formula & system & theory & remark & molecular desorption activation energy from the local Arrhenius slope at 250 °C [eV] & log10 of the molecular desorption rate constant in s⁻¹ at 150 °C & log10 of the molecular desorption rate constant in s⁻¹ at 250 °C & log10 of the molecular desorption rate constant in s⁻¹ at 350 °C & log10 of the molecular desorption rate constant in s⁻¹ at 450 °C \\
\hline
amorphous SiO2 surface with an OH density of 4.1 nm⁻² & MoO2Br2 adsorbed, 1.45 nm² cell & transition-state theory on ωB97M-V//r2SCAN+rVV10 & not checked against measurements; one patch of a glass that a learned potential made; the slab has a lower form & 0.75 & 8.8 & 10.6 & 11.7 & 12.5 \\